Compound; Symmetry; Method; Remark; Result
C14H8Cl2CuO4; P21/c; HSE; -; calculated band gap 2.75 eV
La8CoRh2Au; P2/m; r²SCAN; -; "electrons per atom (filled shells, Rh 4d) 8.3; band centre from the Fermi level (filled shells, Rh 4d) -2.89 eV; electrons per atom (filled shells, Au 5d) 9.5; band centre from the Fermi level (filled shells, Au 5d) -5.28 eV"
Th7Pb; Fm-3m; r²SCAN; -; "mean Bader charge (Th) 0.20 e; mean Bader charge (Pb) -1.37 e"
ordered Na1.5Li0.5SnO3; C2/m; r2SCAN with spin–orbit coupling; -; "valence spin splitting 0.00 meV; valence spin splitting coefficient α 0.00 eV Å; conduction spin splitting 0.00 meV; conduction spin splitting coefficient α 0.00 eV Å"
Hf2NbMn; P4/mmm; r²SCAN; -; mean spins with what they induce (Mn) 3.29 μB
Cu2Ag3Au4; C2/m; r²SCAN; -; "reflectance (450 nm) 51 %; reflectance (550 nm) 68 %; reflectance (633 nm) 85 %; reflectance (650 nm) 88 %"
Li6U2ZrN6; P-31m; r²SCAN; -; "nearest neighbours (Li–N) 2.09 Å; nearest neighbours (Zr–N) 2.30 Å; nearest neighbours (U–N) 2.35 Å"
K2NiPt3O6; R-3m; r²SCAN; -; "Curie temperature 243 K; mean field temperature 490 K; Curie Weiss temperature 183 K; magnon bandwidth 653 meV"
SrCaCuGeSi2; Fmmm; r²SCAN; -; volume 21.8 Å³ per atom
LaFe2Ge2; I4/mmm; r²SCAN; -; volume 18.3 Å³ per atom
Tl2ZnCoF6; Fm-3m; HSE; -; calculated band gap 4.73 eV
Zr2CoPdCu2In2; P-4m2; r²SCAN; metallic, and in good metals electrons carry most of the heat; "bulk over shear modulus 2.42; longitudinal sound speed 4.88 km/s; transverse sound speed 2.52 km/s; mean sound speed 2.82 km/s; Debye temperature 329 K; minimum lattice thermal conductivity 0.85 W/(m K)"
Y4US7; Cm; r²SCAN; -; states at Fermi level with spin-orbit coupling 0.10 per eV per atom
ZnSnP14; Pnma; r²SCAN; -; "shear modulus 21.6 GPa; Young's modulus 52.2 GPa; Poisson ratio 0.21; density 3.02 g/cm³; hydrostatic bulk modulus 22.6 GPa; universal anisotropy index 2.9"
NaCm(SO4)2; P-1; r²SCAN; -; "nearest neighbours (S–O) 1.47 Å; nearest neighbours (Cm–O) 2.38 Å; nearest neighbours (Na–O) 2.38 Å"
Eu2MgNpO6; P-1; HSE; -; calculated least direct gap 0.20 eV
Ba2PdGaAl6; R-3m; r²SCAN; -; "nearest neighbours (Pd–Al) 2.47 Å; nearest neighbours (Ga–Al) 2.73 Å; nearest neighbours (Ba–Al) 3.61 Å"
Ba3ScNb2O9; P-3m1; r²SCAN; -; "electrons per atom (filled shells, O 2p) 5.0; band centre from the Fermi level (filled shells, O 2p) -5.23 eV"
Pd8Ag2Al; C2/m; r²SCAN; -; formation energy -0.26 eV per atom
SrCa3Mg3; Cmmm; r²SCAN; -; "mean Bader basin volume (Sr) 28.8 Å³; mean Bader basin volume (Ca) 22.3 Å³; mean Bader basin volume (Mg) 52.4 Å³"
Na3Yb2(BO3)3; Amm2; r²SCAN; -; "energy above hull 15 meV/atom; cohesive energy 5.75 eV/atom; density 5.36 g/cm³; formation energy with spin-orbit coupling -2.742 eV/atom"
La2Au5Sn3; C2/c; r²SCAN; -; "nearest neighbours (Au–Sn) 2.63 Å; nearest neighbours (La–Au) 3.35 Å"
Ti6PdGe; Pm-3; r²SCAN; -; "states at the Fermi level per eV per atom of its element (Ti 3d) 1.22; states at the Fermi level per eV per atom of its element (Pd 4d) 0.13; states at the Fermi level per eV per atom of its element (Ge 4s) 0.014; states at the Fermi level per eV per atom of its element (Ge 4p) 0.18"
Ca2ZnIn8; P4/mmm; r²SCAN; -; "mean Bader charge (Ca) 1.30 e; mean Bader charge (Zn) -0.19 e; mean Bader charge (In) -0.30 e"
LiV2O2F3; Cc; HSE; -; calculated band gap 2.63 eV
Hf2ON2; P1; r2SCAN with spin–orbit coupling; -; "valence spin splitting 12 meV; conduction spin splitting 20 meV"
SrErCuTe3; Cmcm; r2SCAN+rVV10; -; "hole mass (along a) 0.37 m_e; hole mass (along c) 0.52 m_e; hole mass (along b) 1.1 m_e"
Ti4Pd5Zn; P4/mmm; r²SCAN; -; "mean Bader charge (Ti) 1.28 e; mean Bader charge (Pd) -1.10 e; mean Bader charge (Zn) 0.40 e"
Tl3ScPu2Te6; C2/m; r2SCAN+rVV10; -; "energy above hull 4 meV/atom; cohesive energy 3.86 eV/atom; density 7.77 g/cm³; formation energy with spin-orbit coupling -1.000 eV/atom"
Ca3Fe2Ge4; C2/m; r²SCAN; -; "elastic constant (C11) 89.8 GPa; elastic constant (C12) 40.3 GPa; elastic constant (C13) 28.7 GPa; elastic constant (C22) 138 GPa; elastic constant (C23) 23.3 GPa; elastic constant (C33) 138 GPa"
La2PtSn2; C2/m; r²SCAN; -; "mean Bader charge (La) 1.45 e; mean Bader charge (Pt) -1.57 e; mean Bader charge (Sn) -0.66 e"
Sc2Co3Si5; C2/c; r²SCAN; -; "electrons per atom (filled shells, Sc 3d) 2.0; band centre from the Fermi level (filled shells, Sc 3d) -2.60 eV; electrons per atom (filled shells, Co 3d) 8.1; band centre from the Fermi level (filled shells, Co 3d) -2.30 eV; electrons per atom (filled shells, Si 3p) 2.9; band centre from the Fermi level (filled shells, Si 3p) -4.36 eV"